Cd2BeSeTe2 (space group Imm2) by GGA-PBEsol -> formation enthalpy -0.38 eV per atom